Formula & System & Theory & Remark & Result \\
\hline
reaction Ru(dmbd)(CO)3* → Ru(dmbd)(CO)2* + CO* on Ru(10-11) & dmbd: 2,3-dimethylbutadiene & rev-vdW-DF2 & this method missed its lab check; it probably has a faster way to split & energy barrier for the surface reaction from the adsorbed initial state 0.03 eV; TS energy vs. gas-phase reactant -4.41 eV \\
decomposition of surface-bound CHCHCHCH(C)O to surface-bound CHCCHCH(C)O and hydrogen adatom on Mo(111) & - & r2SCAN+rVV10//rev-vdW-DF2 & the same calculation in rev-vdW-DF2 missed its lab check & energy barrier for the surface reaction from the adsorbed initial state 0.89 eV \\